First-principles data

formula & symmetry & system & theory & remark & highest zone-center phonon [cm⁻¹] \\
\hline
La2CdCu & Amm2 & - & PBEsol & without LO-TO splitting & 152 \\
Ag3SO4F & P-43m & at 4 GPa & PBEsol & without LO-TO splitting & 1040 \\
ZnGePAs & #160 & at 1 GPa & r2SCAN & without LO-TO splitting & 385 \\
HfZrO4 & Cmmm & +1.5% biaxial strain in the (100) plane & r2SCAN & without LO-TO splitting & 775 \\
Zn3Al & I4/mmm & - & PBEsol & without LO-TO splitting & 241 \\
hcp gold & #194 & - & PET-OMat-S (machine-learned potential) & without LO-TO splitting & 135 \\
Ge7Si3 & R3m & +2.4% biaxial strain in the (11-20) plane & PBEsol & without LO-TO splitting & 436 \\
MnCoTe & F-43m & -3% uniaxial strain along [111] & PBEsol & without LO-TO splitting & 270 \\
Cs$_2$SrCdCl$_6$ & #225 & - & PBEsol+D3 & without LO-TO splitting & 296 \\
W3Ta8Mo & Immm & - & PET-OMAD-S (machine-learned potential) & without LO-TO splitting & 215 \\
B19 VPt & Pmma & +1.6% uniaxial strain along [010], other dimensions held & MACE-MPA-0 (machine-learned potential) & without LO-TO splitting & 208 \\
IrPt$_4$ & #87 & - & PBEsol & without LO-TO splitting & 180 \\